First-principles data

Os2TiAl (Fm-3m) by DFT (PBEsol) => resistivity at 300 K 16.1 μΩ cm